Formula  Space group  System  Functional  Remark  Result
tetragonal YHf2Al4  I4/mmm  -  DFT-r2SCAN  -  mass density 6.548 g/cc; average nearest-neighbor distance 2.797 angstrom; cell length a 6.989 angstrom; c-axis lattice parameter 5.750 angstrom; Hf-site bond length averaged over the 10 nearest neighbours 2.906 angstrom
orthorhombic InAl3AsSb3  Pmm2  -  DFT-PBEsol  -  mass density 4.581 g/cc; average nearest-neighbor distance 2.626 angstrom; cell length a 4.337 angstrom; unit cell dimension b 4.338 angstrom; c-axis lattice parameter 12.25 angstrom; As-site bond length averaged over the 4 nearest neighbours 2.536 angstrom
tetragonal AgIn4  I41/a  -  DFT-PBEsol  -  mass density 7.867 g/cc; average nearest-neighbor distance 2.858 angstrom; cell length a 6.162 angstrom; Ag-site bond length averaged over the 8 nearest neighbours 2.859 angstrom
tetragonal TiMnSe8  P422  -  DFT-r2SCAN  -  mass density 5.669 g/cc; average nearest-neighbor distance 2.555 angstrom; cell length a 5.785 angstrom; c-axis lattice parameter 6.428 angstrom; Se-site bond length averaged over the 5 nearest neighbours 2.697 angstrom
hexagonal V3AlN2  P63/mmc  -  DFT-r2SCAN  -  mass density 5.414 g/cc; average nearest-neighbor distance 2.119 angstrom; cell length a 2.865 angstrom; c-axis lattice parameter 17.94 angstrom; average V-site bond length (first coordination sphere) 2.017 angstrom
trigonal HfMo2S8  P-3m1  -  HSE06+D3  -  mass density 3.615 g/cc; average nearest-neighbor distance 2.182 angstrom; cell length a 7.137 angstrom; average S-site bond length (first coordination sphere) 2.169 angstrom
monoclinic In7AlAs2Sb6  Pm  -  DFT-r2SCAN  -  mass density 5.431 g/cc; average nearest-neighbor distance 2.712 angstrom; cell length a 9.044 angstrom; unit cell dimension b 4.527 angstrom; c-axis lattice parameter 12.78 angstrom; β angle of the conventional unit cell 90.09 degrees
Zr2Mn  I4/mmm  -  DFT-r2SCAN  -  mass density 7.149 g/cc; average nearest-neighbor distance 2.748 angstrom; cell length a 3.223 angstrom; c-axis lattice parameter 10.62 angstrom; Zr-site bond length averaged over the 14 nearest neighbours 3.107 angstrom
trigonal TaTi2Si3C6  P3m1  -  DFT-r2SCAN  -  mass density 5.018 g/cc; average nearest-neighbor distance 1.939 angstrom; cell length a 3.204 angstrom; c-axis lattice parameter 16.12 angstrom; Ta-site bond length averaged over the 4 nearest neighbours 2.058 angstrom
MgMn3Te4  P-43m  -  DFT-PBEsol  not the ground state  mass density 4.635 g/cc; average nearest-neighbor distance 2.721 angstrom; cell length a 6.305 angstrom; Mn-site bond length averaged over the 4 nearest neighbours 2.711 angstrom
HfTa3Cr4  P4/mmm  -  DFT-r2SCAN  -  mass density 12.88 g/cc; average nearest-neighbor distance 2.679 angstrom; cell length a 4.392 angstrom; c-axis lattice parameter 6.211 angstrom; Cr-site bond length averaged over the 8 nearest neighbours 2.690 angstrom
tetragonal LaAg2AlPb  I4mm  ordered, space group I4mm, 50% unlike pairs  DFT-r2SCAN  -  mass density 8.220 g/cc; average nearest-neighbor distance 2.796 angstrom; cell length a 6.527 angstrom; c-axis lattice parameter 22.33 angstrom